revPBE predicts that FePd (Pm-3m, no. 221) (remark: not the ground state; doubtful: it includes the strain energy of another functional's geometry) has a total energy with respect to the CuPt structure type of 37.55 meV per atom.
PET-OMat-S (machine-learned potential) predicts that TiPtNi (Imm2, no. 44) has a bulk modulus B of 188 GPa.